| Compound | Method | Remark | Formation energy (against Ru(s), CH4(g), H2O(g), HCl(g) and H2(g)) [eV] |
|---|---|---|---|
| RuHCl(CO)3 adsorbed on Ru(0001) | RPBE//rev-vdW-DF2 | the same calculation in rev-vdW-DF2 missed its lab check; a ligand is bound by another atom than usual; some starts fell apart, so it may be short-lived | 3.99 |